Calculated properties

formula; symmetry; system; method; γ_surf [J m-2]
orthorhombic Ti3BO; Pnma; (0 0 1)-oriented surface; r²SCAN; 2.68